Simulation summary

At the r2SCAN meta-GGA level, In2ZnMgSr in I-4m2, #119 shows a real permittivity ε′ at 633 nm of -0.86 and an imaginary part of the dielectric function at 633 nm of 23.

At the r2SCAN meta-GGA level, MoZr6Te2 in P-62m, #189 shows a real permittivity ε′ at 633 nm of -0.13 and an imaginary part of the dielectric function at 633 nm of 24.

According to r2SCAN meta-GGA, Co4InGe6 in I-42m has a real permittivity ε′ at 633 nm of 15 and an imaginary part of the dielectric function at 633 nm of 17.

At the r2SCAN meta-GGA level, Pt6Ca2Ge in C2/m, #12 shows a real permittivity ε′ at 633 nm of -8.8 and an imaginary part of the dielectric function at 633 nm of 23.

At the r2SCAN meta-GGA level, ψ-In2Au3 shows a real permittivity ε′ at 633 nm of -17 and an imaginary part of the dielectric function at 633 nm of 19.

According to r2SCAN meta-GGA, MoTaTi in Cm, #8 has a real permittivity ε′ at 633 nm of -1.2 and an imaginary part of the dielectric function at 633 nm of 23.

At the r2SCAN meta-GGA level, Ag4Te3S8 in R-3m, #166 shows a real permittivity ε′ at 633 nm of 16 and an imaginary part of the dielectric function at 633 nm of 12.

At the r2SCAN meta-GGA level, PdLaCaGe2 in C2/m, #12 shows a real permittivity ε′ at 633 nm of 2.3 and an imaginary part of the dielectric function at 633 nm of 14.